Simulation summary

transition-state theory on HSE06-D3(BJ)//r2SCAN+rVV10 (no better than guessing on published processes) run on Si0.5Ge0.5(100)-(2×1), with one H on each dimer atom versus amorphous SiO2 with 4.1 OH per nm², initial uptake of methylsilane with no inhibitor, precursor at 10 Pa (remark: r2SCAN+rVV10 missed its lab check on sticking probabilities; first steps on ideal surfaces, not a film's selectivity; one patch of a glass that a learned potential made; the slab has a lower form; this approach missed its lab check on selectivity) finished: log10 of the uptake rate on H-terminated SiGe over that on SiO2 (400 °C) = -3.4, log10 of the uptake rate on H-terminated SiGe over that on SiO2 (500 °C) = -2.8, log10 of the uptake rate on H-terminated SiGe over that on SiO2 (600 °C) = -2.2